DFT results

| Compound | Space group | Method | First-stage gravimetric tellurium release capacity [%] |
|---|---|---|---|
| Ge1 Sc2 Te4 | R-3m | r2SCAN+rVV10 | 19.0 |